DFT results

zinc-blende BAs, +4.5% uniaxial strain along [111]
functional: GFN1-xTB (tight binding)
hole mass (harmonic mean over directions): 0.215 m_e
energy relative to the unstrained cell: 26.47 meV/atom
uniaxial stress, positive in tension: 13.92 GPa

CsAu<sub>3</sub>S<sub>2</sub> [P-3m1]
functional: DFT (r2SCAN)
hole mass (harmonic mean over directions): 0.587 m_e